An O atom (bonded to 2 Ga and 1 Zn; 3.53 Å from the defect) at interstitial H (charge -1; as H on metal; nearest metals Zn at 1.6 Å, Ga at 1.7 Å, Zn at 3.0 Å, Zn at 3.2 Å and Ga at 3.3 Å) in amorphous InGaZnO4 was studied in r2SCAN (remark: such values missed their lab check; a learned potential made the glass; usually not the lowest form at this charge), where its ¹⁷O quadrupole coupling C_Q (eQV_zz/h) equals 4.10 MHz and its quadrupolar asymmetry parameter ηQ equals 0.33.